Computed values

1. SrCu$_7$Mn$_4$Ge$_4$PSe$_{15}$ [P1]: DFT-r2SCAN elastic shear modulus 19 GPa, elastic modulus (E) 52 GPa